Simulation summary

Crystal; Theory; Remark; Enthalpic barrier at 298 K from infinitely separated reactants along the singlet reaction path [kJ mol⁻¹]
CpRh(C4H6) + CH₃SH gas-phase protolysis to Rh(CH₂CHCHCH₂)(CH₃S) + CpH; PBE0-D3(BJ)//ωB97X-D3(BJ); "the same calculation in ωB97M-V missed its lab check on activation energies; the saddle lies below the separated products; part of the path wasn't followed, so the barrier may be higher"; 73.3